Task: estimate the hybrid DFT (HSE06) result for cubic magnesium polonide (MgPo) (space group F$\bar{4}$3m).
Answer: B$_{0}$ 32 GPa